Rb$_2$Cu$_2$Ti$_2$PN$_3$ [#42] by MACE-MPA-0 (machine-learned potential) → ΔE$_f$ -0.55 eV/atom
VCoSi [#216] by r2SCAN → ΔE$_f$ -0.55 eV/atom
CdAlCrS$_4$ [#74] by WC (remark: doubtful: it includes the strain energy of another functional's geometry) → ΔE$_f$ -0.91 eV/atom
Ge2BiSb3Te4Se4 [Cm] by optB88-vdW (remark: doubtful: it includes the strain energy of another functional's geometry) → ΔE$_f$ -0.08 eV/atom